Computed values

HSE06 run on Si (silicon), chromium in an interstitial position (Cr_i), charge +1, spin 5/2, about Td symmetry, nucleus: Si with 4 Si at 2.36 Å, 6.09 Å from the atom with the most spin, mean of 24 alike finished: integrated spin magnetization in the atom's Voronoi volume = 0.004 electrons, net p-electron spin within the atom's projector augmented-wave sphere = 0.001 electrons
r²SCAN on HSE06 geometries run on 4H-silicon carbide, manganese atom occupying a silicon lattice site (Mn_Si), 4H polytype, charge +1, spin 1, on the hexagonal site of Si, about C3v symmetry, nucleus: Mn with 4 C at 1.91 to 1.92 Å, part of the defect and with the most spin (remark: may be spin-contaminated) finished: integrated spin magnetization in the atom's Voronoi volume = 2.329 electrons
DD-PBE0 on HSE06 geometries run on monoclinic hafnium oxide, molybdenum in an interstitial position (Mo_i), charge -3, spin 1/2, about C1 symmetry, nucleus: Hf with 7 O at 2.10 to 2.28 Å and 1 Mo at 2.55 Å, 2.55 Å from the atom with the most spin (remark: this charge is never the stable one) finished: integrated spin magnetization in the atom's Voronoi volume = 0.173 electrons